{"formula": "Ta2PdS6", "sg": "C2/m", "xc": "r2SCAN+SOC", "remark": "The undoped crystal's own electrons and holes change the coefficient by 10 μV/K or more up to 10²⁰ per cm³ at 300 K, up to 10²⁰ at 600 K and up to 10²⁰ at 900 K, and the second set's often at heavier doping and lower temperature too. Those values, of which some even have their sign reversed, hang on the overlap, and on giving electrons and holes the same relaxation time. r2SCAN can close a real gap. HSE06 gives these bands a gap of 0.32 eV", "Seebeck coeff. (intrinsic, 2nd most conductive direction, 300 K) [μV/K]": -7, "Seebeck coeff. (intrinsic, 2nd most conductive direction, 600 K) [μV/K]": 10, "Seebeck coeff. (intrinsic, 2nd most conductive direction, 900 K) [μV/K]": 4}
{"formula": "Bi6GeSe10", "sg": "R-3m", "xc": "HSE06+SOC", "undoped thermopower at 300 K with ∇T along c [μV/K]": -84}
{"formula": "indium selenide In2Se3", "sg": "P-3m1", "xc": "HSE06+SOC", "thermopower S (undoped, a direction, 300 K) [μV/K]": -766, "undoped thermopower at 300 K with ∇T along c [μV/K]": 64}
{"formula": "SrLaTa2O3N3", "sg": "P1", "xc": "HSE06+SOC", "Seebeck coefficient along the maximum-conductivity direction at zero doping and T = 900 K [μV/K]": -449, "Seebeck coeff. (intrinsic, 2nd most conductive direction, 900 K) [μV/K]": -1161, "Seebeck coeff. (intrinsic, 3rd most conductive direction, 900 K) [μV/K]": 578}
{"formula": "strontium indium phosphide SrIn2P2", "sg": "P63/mmc", "xc": "r2SCAN+SOC", "remark": "The undoped crystal's own electrons and holes change the coefficient by 10 μV/K or more up to 10¹⁸ per cm³ at 900 K, and the second set's often at heavier doping and lower temperature too. Those values hang on the gap, and on giving electrons and holes the same relaxation time. r2SCAN usually makes a gap too narrow. HSE06 gives these bands a gap of 1.03 eV", "intrinsic Seebeck coefficient at 900 K [μV/K]": 9}
{"formula": "hexagonal Ge2Sb2Te5", "xc": "HSE06+SOC", "intrinsic Seebeck coefficient at 600 K [μV/K]": 111, "intrinsic Seebeck coefficient at 900 K [μV/K]": 72}
{"formula": "yttrium niobium sulfide YNb3S6", "sg": "P63/mcm", "xc": "r2SCAN+SOC", "remark": "The undoped crystal's own electrons and holes change the coefficient by 10 μV/K or more up to 10¹⁸ per cm³ at 600 K and up to 10¹⁹ at 900 K, and the second set's often at heavier doping and lower temperature too. Those values hang on the gap, and on giving electrons and holes the same relaxation time. r2SCAN usually makes a gap too narrow. HSE06 gives these bands a gap of 0.85 eV", "thermopower S (undoped, a direction, 300 K) [μV/K]": -37, "thermopower S (undoped, a direction, 600 K) [μV/K]": -8, "undoped thermopower at 600 K with ∇T along c [μV/K]": -77, "undoped thermopower at 900 K with ∇T along c [μV/K]": -121}
{"formula": "calcium cadmium phosphide Ca2CdP2", "sg": "Cmc21", "xc": "HSE06+SOC", "thermopower S (undoped, a direction, 900 K) [μV/K]": -372, "b-axis Seebeck coefficient αb (undoped, T = 900 K) [μV/K]": 124, "undoped thermopower at 900 K with ∇T along c [μV/K]": -272}
{"formula": "IrSbAs", "sg": "P21/c", "xc": "HSE06+SOC", "Seebeck coeff. (intrinsic, 3rd most conductive direction, 600 K) [μV/K]": -98}
{"formula": "As2Te2Se", "sg": "R-3m", "xc": "HSE06+SOC", "intrinsic Seebeck coefficient at 300 K [μV/K]": -381}
{"formula": "C8H6CdCl2N4", "sg": "Cmcm", "xc": "r2SCAN+SOC", "thermopower S (undoped, a direction, 900 K) [μV/K]": 1014, "b-axis Seebeck coefficient αb (undoped, T = 900 K) [μV/K]": 932, "undoped thermopower at 900 K with ∇T along c [μV/K]": -755}
{"formula": "RhSbS4", "sg": "C2/m", "xc": "r2SCAN+SOC", "remark": "The undoped crystal's own electrons and holes change the coefficient by 10 μV/K or more up to 10¹⁸ per cm³ at 900 K, and the second set's often at heavier doping and lower temperature too. Those values hang on the gap, and on giving electrons and holes the same relaxation time. r2SCAN usually makes a gap too narrow. HSE06 gives these bands a gap of 1.69 eV", "Seebeck coeff. (intrinsic, 2nd most conductive direction, 600 K) [μV/K]": -110}
{"formula": "WMo3Te6Se2", "sg": "P-6m2", "xc": "r2SCAN+SOC", "remark": "The undoped crystal's own electrons and holes change the coefficient by 10 μV/K or more up to 10¹⁹ per cm³ at 600 K and up to 10²⁰ at 900 K, and the second set's often at heavier doping and lower temperature too. Those values, of which some even have their sign reversed, hang on the gap, and on giving electrons and holes the same relaxation time. r2SCAN usually makes a gap too narrow", "undoped thermopower at 300 K with ∇T along c [μV/K]": 863}
{"formula": "LaYCu2O2S2", "sg": "P4mm", "xc": "r2SCAN+SOC", "intrinsic Seebeck coefficient at 900 K [μV/K]": -616}
{"formula": "Sb4S3", "sg": "R-3m", "xc": "r2SCAN+SOC", "remark": "The undoped crystal's own electrons and holes change the coefficient by 10 μV/K or more up to 10²⁰ per cm³ at 300 K, up to 10²¹ at 600 K and up to 10²¹ at 900 K, and the second set's often at heavier doping and lower temperature too. Those values, of which some even have their sign reversed, hang on the overlap, and on giving electrons and holes the same relaxation time. r2SCAN can close a real gap. HSE06 gives these bands no gap", "undoped thermopower at 300 K with ∇T along c [μV/K]": 13, "undoped thermopower at 600 K with ∇T along c [μV/K]": -21, "undoped thermopower at 900 K with ∇T along c [μV/K]": -89}
{"formula": "Ba3As2P", "sg": "P-62m", "xc": "r2SCAN+SOC", "remark": "The undoped crystal's own electrons and holes change the coefficient by 10 μV/K or more up to 10¹⁸ per cm³ at 600 K and up to 10²⁰ at 900 K, and the second set's often at heavier doping and lower temperature too. Those values, of which some even have their sign reversed, hang on the gap, and on giving electrons and holes the same relaxation time. r2SCAN usually makes a gap too narrow. HSE06 gives these bands a gap of 0.91 eV", "thermopower S (undoped, a direction, 300 K) [μV/K]": -346}
{"formula": "Bi3Te2S", "sg": "P-3m1", "xc": "r2SCAN+SOC", "remark": "The undoped crystal's own electrons and holes change the coefficient by 10 μV/K or more up to 10¹⁹ per cm³ at 300 K, up to 10²⁰ at 600 K and up to 10²⁰ at 900 K, and the second set's often at heavier doping and lower temperature too. Those values hang on the gap, and on giving electrons and holes the same relaxation time. r2SCAN usually makes a gap too narrow. HSE06 gives these bands a gap of 0.04 eV", "thermopower S (undoped, a direction, 900 K) [μV/K]": 8, "undoped thermopower at 300 K with ∇T along c [μV/K]": -29, "undoped thermopower at 600 K with ∇T along c [μV/K]": -149, "undoped thermopower at 900 K with ∇T along c [μV/K]": -165}
{"formula": "thallium holmium selenide TlHoSe2", "sg": "R-3m", "xc": "DFT-HSE06", "thermopower S (undoped, a direction, 900 K) [μV/K]": 105, "undoped thermopower at 900 K with ∇T along c [μV/K]": 693}
{"formula": "BaAl2Si2", "sg": "Pnma", "xc": "r2SCAN+SOC", "remark": "The undoped crystal's own electrons and holes change the coefficient by 10 μV/K or more up to 10²⁰ per cm³ at 300 K, up to 10²⁰ at 600 K and up to 10²¹ at 900 K, and the second set's often at heavier doping and lower temperature too. Those values, of which some even have their sign reversed, hang on the overlap, and on giving electrons and holes the same relaxation time. r2SCAN can close a real gap. HSE06 gives these bands no gap", "thermopower S (undoped, a direction, 300 K) [μV/K]": 7}
{"formula": "KTl", "sg": "P63/mmc", "xc": "r2SCAN+SOC", "remark": "The undoped crystal's own electrons and holes change the coefficient by 10 μV/K or more up to 10²⁰ per cm³ at 300 K, up to 10²⁰ at 600 K and up to 10²⁰ at 900 K, and the second set's often at heavier doping and lower temperature too. Those values, of which some even have their sign reversed, hang on the overlap, and on giving electrons and holes the same relaxation time. r2SCAN can close a real gap", "intrinsic Seebeck coefficient at 900 K [μV/K]": -1}
{"formula": "barium scandium sulfide Ba3Sc2S6", "sg": "I4/mmm", "xc": "r2SCAN+SOC", "intrinsic Seebeck coefficient at 600 K [μV/K]": 229}
{"formula": "Sb2Te2Se", "sg": "R3m", "xc": "HSE06+SOC", "intrinsic Seebeck coefficient at 600 K [μV/K]": 16, "intrinsic Seebeck coefficient at 900 K [μV/K]": 11}
{"formula": "platinum germanide Pt2Ge3", "sg": "Pnma", "xc": "r2SCAN+SOC", "remark": "The undoped crystal's own electrons and holes change the coefficient by 10 μV/K or more up to 10²¹ per cm³ at 300 K, up to 10²¹ at 600 K and up to 10²¹ at 900 K, and the second set's often at heavier doping and lower temperature too. Those values, of which some even have their sign reversed, hang on the overlap, and on giving electrons and holes the same relaxation time", "thermopower S (undoped, a direction, 300 K) [μV/K]": 9, "thermopower S (undoped, a direction, 600 K) [μV/K]": 14, "thermopower S (undoped, a direction, 900 K) [μV/K]": 17}
{"formula": "copper gallium telluride CuGaTe2", "sg": "P3m1", "xc": "HSE06+SOC", "thermopower S (undoped, a direction, 300 K) [μV/K]": -39, "thermopower S (undoped, a direction, 600 K) [μV/K]": -29, "thermopower S (undoped, a direction, 900 K) [μV/K]": -48, "undoped thermopower at 300 K with ∇T along c [μV/K]": 6, "undoped thermopower at 600 K with ∇T along c [μV/K]": -35, "undoped thermopower at 900 K with ∇T along c [μV/K]": -75}
{"formula": "NbNiB2", "sg": "Pnma", "xc": "r2SCAN+SOC", "remark": "The undoped crystal's own electrons and holes change the coefficient by 10 μV/K or more up to 10²¹ per cm³ at 300 K, up to 10²¹ at 600 K and up to 10²¹ at 900 K, and the second set's often at heavier doping and lower temperature too. Those values, of which some even have their sign reversed, hang on the overlap, and on giving electrons and holes the same relaxation time. r2SCAN can close a real gap", "intrinsic Seebeck coefficient at 600 K [μV/K]": -3, "intrinsic Seebeck coefficient at 900 K [μV/K]": -5}
{"formula": "lanthanum gallium telluride La5GaTe8", "sg": "I-4", "xc": "r2SCAN+SOC", "remark": "The undoped crystal's own electrons and holes change the coefficient by 10 μV/K or more up to 10¹⁸ per cm³ at 900 K, and the second set's often at heavier doping and lower temperature too. Those values hang on the gap, and on giving electrons and holes the same relaxation time. r2SCAN usually makes a gap too narrow. HSE06 gives these bands a gap of 1.38 eV", "intrinsic Seebeck coefficient at 600 K [μV/K]": -31}
{"formula": "thallium scandium sulfide TlScS2", "sg": "P63/mmc", "xc": "HSE06+SOC", "intrinsic Seebeck coefficient at 600 K [μV/K]": 575}
{"formula": "Ge3Si13", "sg": "P1", "xc": "HSE06+SOC", "Seebeck coefficient along the maximum-conductivity direction at zero doping and T = 600 K [μV/K]": -54, "Seebeck coefficient along the maximum-conductivity direction at zero doping and T = 900 K [μV/K]": -13, "Seebeck coeff. (intrinsic, 2nd most conductive direction, 900 K) [μV/K]": -26, "Seebeck coeff. (intrinsic, 3rd most conductive direction, 900 K) [μV/K]": -32}
{"formula": "As2Te2S", "sg": "R-3m", "xc": "r2SCAN+SOC", "remark": "The undoped crystal's own electrons and holes change the coefficient by 10 μV/K or more up to 10¹⁸ per cm³ at 600 K and up to 10¹⁹ at 900 K, and the second set's often at heavier doping and lower temperature too. Those values hang on the gap, and on giving electrons and holes the same relaxation time. r2SCAN usually makes a gap too narrow. HSE06 gives these bands a gap of 0.81 eV", "thermopower S (undoped, a direction, 300 K) [μV/K]": -512, "undoped thermopower at 300 K with ∇T along c [μV/K]": 497}
{"formula": "zirconium sulfide ZrS2", "sg": "P63mc", "xc": "r2SCAN+SOC", "remark": "The undoped crystal's own electrons and holes change the coefficient by 10 μV/K or more up to 10¹⁸ per cm³ at 900 K, and the second set's often at heavier doping and lower temperature too. Those values hang on the gap, and on giving electrons and holes the same relaxation time. r2SCAN usually makes a gap too narrow. HSE06 gives these bands a gap of 1.77 eV", "intrinsic Seebeck coefficient at 600 K [μV/K]": -126}
{"formula": "HfGeTe", "sg": "P4/nmm", "xc": "HSE06+SOC", "thermopower S (undoped, a direction, 600 K) [μV/K]": -3, "undoped thermopower at 300 K with ∇T along c [μV/K]": -12}
{"formula": "Ba2Ag2ZnO2Se2", "sg": "Cmce", "xc": "HSE06+SOC", "thermopower S (undoped, a direction, 900 K) [μV/K]": -1144, "b-axis Seebeck coefficient αb (undoped, T = 900 K) [μV/K]": -480, "undoped thermopower at 900 K with ∇T along c [μV/K]": -478}